DFT results

| formula | symmetry | system | method | remark | heat of solution of antimony (references: bulk Sb and bulk Si) [eV] |
|---|---|---|---|---|---|
| tetragonal MoSi2 | #139 | Sb on the Si site (Sb_Si) | r²SCAN | not checked against measurements; may not be converged with the cell's size | 2.29 |